Simulation summary

| Formula | Symmetry | Method | Isotropic Eliashberg T_c (r2SCAN) [K] |
|---|---|---|---|
| Ti4SiC2 | Cmcm, No. 63 | isotropic Eliashberg theory in r2SCAN | 0.0 |
| Ru2TaTi | Fm-3m, No. 225 | isotropic Eliashberg theory in r2SCAN | 6.7 |
| TaBa2O4 | I4/mmm, No. 139 | isotropic Eliashberg theory in r2SCAN | 0.2 |
| Ni7Ca3B2 | R-3m, No. 166 | isotropic Eliashberg theory in r2SCAN | 0.0 |